Simulation summary

vapor-phase ligand metathesis of Hf(CH3O)4 with Zn(C2H5)2 giving Hf(C2H5)(CH3O)3 and Zn(C2H5)(CH3O)
functional: ωB97X-D3(BJ)
Hf–O interatomic distance for the bond that reacts in the first reactant: 1.93 Å
Mayer bond order of the reacting Hf-O bond in the first reactant: 0.98
Hirshfeld partial charge on the Hf atom of the first reactant: 0.88 e
d(Zn–C) of the reacting bond in the second reactant: 1.96 Å
MBO(Zn–C) for the reacting bond in the second reactant: 0.97
Hirshfeld (stockholder) charge of zinc in the second reactant: 0.48 e